Simulation summary

The point defect $\mathrm{V_{In}}^{0}$ in Sc$_{3}$In$_{2}$AlN$_{6}$ (space group P-3m1, no. 164) (36-atom cell) was studied in HSE06 hybrid DFT (remark: doubtful: the moment doesn't fit the electron count, so bands are partly filled on this k-mesh), where its theoretical largest energy gap near the Fermi level equals 2.531 eV, its theoretical E$_{LUMO}$ − E$_{HOMO}$ equals 0.000 eV, its total magnetization of the cell equals 1.5 Bohr magnetons and its largest atomic spin magnetic moment equals 0.188 Bohr magnetons.